DFT results

[r2SCAN+U] Ca30FeVO32 (P4/mmm) (remark: the magnetic order is undecided): largest atomic magnetic moment = 3.52 μB, magnetisation μ_0M = 0.09 T, magnetic energy difference ΔE = E_other − E_FM (lowest-energy other order) = 0.0 meV per magnetic atom
[r2SCAN+U] Cu(BrO3)2 (P21, #4): mean atomic volume = 14.2 A^3/atom
[r2SCAN+U] MgFeBr4 (P-1, #2): magnetization M = 0.00 μB per atom
[HSE06 with spin-orbit coupling where it matters, at 300 K] BeCdSn2P4 (I-4, #82): valence-band DOS effective mass m_d* from HSE06 = 0.47 m_0
[Boltzmann equation in r2SCAN+rVV10] Cd4BeTe5 (I-4, #82): fraction of the phonon thermal conductivity carried by interband tunneling at 300 K (r2SCAN BTE) = 2.53 %, ratio of the largest to the smallest principal lattice thermal conductivity at 300 K in r2SCAN with van der Waals interactions = 1.16, lattice thermal conductivity along the least conductive direction at 300 K (dispersion-corrected r2SCAN) = 3.26 W/mK, mean fractional phonon linewidth ⟨Γ/ω⟩ at T = 300 K from vdW-corrected r²SCAN = 1.4 %, average lattice thermal conductivity at 300 K from the Boltzmann transport equation with r2SCAN = 3.62 W/mK
[DFT (r2SCAN)] FeIrO4(100) surface (I41md, #109): surface energy per unit area = 1.20 J/m^2
[DFT (r2SCAN)] Ta6O(131) surface (C2/m, #12): E_vac − E_F = 4.41 eV
[DFT (r2SCAN)] Zn2CoTa2O8 (C2/c, #15): α_V/3 at 300 K (r2SCAN, full QHA) = 2.0 ppm/K, fraction of the positive contribution to thermal expansion canceled by modes with negative Grüneisen parameters at 300 K (r2SCAN) = 42 %, thermoelastic relaxation strength at 300 K (r2SCAN) = 0.526 parts per thousand
[DFT (r2SCAN)] CuZn2AlSe4 (I-4, #82): mean atomic volume = 22.2 A^3/atom
[DFT (r2SCAN)] V3O2Te4 (C2/m, #12): mean atomic volume = 25.3 A^3/atom
[Boltzmann equation in r2SCAN] perovskite ScCrO3: fraction of the phonon thermal conductivity carried by interband tunneling at 300 K (r2SCAN BTE) = 10.58 %, mean relative phonon linewidth at 300 K (r2SCAN) = 2.1 %
[r2SCAN+rVV10] CdBiAs (R3m, #160): modulus of elasticity in shear = 16 GPa, tensile modulus = 44 GPa
[r2SCAN+rVV10] Hg2Sn2Sb3As (C2, #5) (remark: without scattering by electrons; metallic, and in good metals electrons carry most of the heat; the lattice part leaves out scattering by electrons, so may be too high): κ_lat along the a axis at 300 K from the phonon Boltzmann equation in r2SCAN = 0.80 W/mK, b-axis lattice thermal conductivity at 300 K from the Boltzmann transport equation with r2SCAN = 0.79 W/mK, lattice thermal conductivity κ_L in the c direction at 300 K from the phonon BTE with the r2SCAN functional = 0.83 W/mK, average lattice thermal conductivity κ_L at 300 K without isotope scattering (Boltzmann transport equation, r2SCAN) = 0.79 W/mK, largest principal value of the r2SCAN BTE lattice thermal conductivity tensor at 300 K = 0.85 W/mK
[HSE06 with spin-orbit coupling, on the junction's k-mesh] BiCu3Mg2O6 (R-3c, #167): computed SOC-included band gap of the junction's host crystal = 1.11 eV
[r2SCAN+rVV10] CaPbTe2 (P4/mmm, #123): ρ_calc = 6.27 g/cm^3, E_hull (compound itself excluded from the hull) = 8 meV atom⁻¹, cohesive energy of the solid = 3.78 eV atom⁻¹
[DFT (r2SCAN)] GeO2 (I-43m): modulus of elasticity in shear = 16 GPa, tensile modulus = 39 GPa; vs expt.: GeO2 (amorphous): Young's modulus = 43.1 GPa; GeO2 (amorphous, vitreous): shear modulus = 18.1 GPa (298 K)